Simulation summary

Crystal, Space group, Case, Theory, Average distance from each atom to its closest neighbor [Å], Separation of the film's two opposite outermost atomic planes [Å], Separation of the closest pair of atoms [Å]
InGaAlN3, P21, "(001) surface, 9.8 Å film", DFT (PBEsol), 1.902, 8.468, 1.792
MoP2, No. 36, "(010) surface plane, 5.6 Å film", r2SCAN meta-GGA, 2.276, 4.509, 2.183
bcc Fe, No. 229, "(110) surface plane, 11.8 Å film", DFT (PBEsol), 2.403, 9.832, 2.401
SnSiO4, No. 65, "(010) surface plane, 16.3 Å film", DFT (PBE), 1.860, 15.42, 1.758